- 2H-GaP, +2% biaxial strain in (10-10), no Poisson relaxation: CHGNet 0.3.0 (machine-learned potential) lowest q = 0 optical phonon frequency ν_opt (minus sign if imaginary) 67.89 cm^-1
- Cu3Ni3P4Cl4 (Imm2, orthorhombic): DFT (PBEsol) DOS near EF (about ±0.4 eV) 0.594 states/eV per atom
- LiHNb2O6 (R3, rhombohedral), 1.5 GPa: WC directionally averaged hole effective mass (harmonic mean) 1.666 mₑ
- GeSi3 (P-6m2, hexagonal): optB88-vdW theoretical band gap 0.44 eV